DFT results

Mn2Zr2CSi2 (I4/mmm) | PBEsol+SOC | magnetic moment per atom: 0.26 Bohr magnetons per atom
TaWN2 (#187), -3.6% biaxial strain in the (0001) plane, other dimensions held | DFT-PBEsol | mean NN distance: 2.147 Å | distance from nitrogen to the closest atom in its first coordination shell: 2.140 Å | maximum first-shell N–neighbour separation r_max: 2.170 Å
Sc2InO (R-3m) | MACE-MPA-0 (machine-learned potential) | elastic constant C44: 49.50 GPa | Poisson's ratio (Voigt–Reuss–Hill average): 0.278 | longitudinal sound speed in the polycrystalline material: 5.590 km s⁻¹ | transverse acoustic velocity v_T in polycrystalline form: 3.099 km s⁻¹ | elastic Debye temperature θ_D: 399.1 K
KPbGeO3F (P-6m2) | GW (G0W0 from r2SCAN) | calculated minimum vertical band gap: 5.198 eV
SnPb4S3Se2 (#139) | PET-OMat-S (machine-learned potential) | average volume per atom: 27.9 Å³ per atom
Ag2CdZn3Ga2S8 (#1), at 4 GPa | DFT-r2SCAN | average volume per atom: 20.2 Å³ per atom
CdGeCl6 (#148), on the lattice of CdSnCl6 | DFT-r2SCAN (remark: doubtful) | m_h* (harmonic average over directions): 2.071 m_e
ordered Ga0.25Al0.75As (#160), -1% biaxial strain in the (0001) plane | DFT-PBEsol | lowest Γ-point phonon frequency excluding acoustic modes (imaginary reported as negative): 52.92 cm⁻¹
ordered In0.2Sc0.8N (#166) | DFT-r2SCAN | formation energy from the elements: -1.75 eV/atom
Ba2Cu3Se2Te2 (#139) | DFT-HSE06 | DOS within ~0.2 eV of E_F: 0.102 states/eV per atom
FeCo5 (#65) | PBEsol+SOC | calculated bandgap energy: 0.00 eV
LuCo (#63) | DFT-r2SCAN | average volume per atom: 18.4 Å³ per atom
ScAlCl6, sheet, +0.75% biaxial strain in its plane | DFT-PBEsol | ionization potential (IP): 8.05 eV
Mg5ZnSe3Te3 (#156), -1.5% biaxial strain in the (11-20) plane | PET-MAD-S 1.6 (machine-learned potential) | average volume per atom: 28.7 Å³ per atom
C7H3F2As (#11), at 2 GPa | vdW-DF2 | average volume per atom: 12.1 Å³ per atom
Pb6SiSe8 (#216) | DFT-r2SCAN | formation energy from the elements: -0.47 eV/atom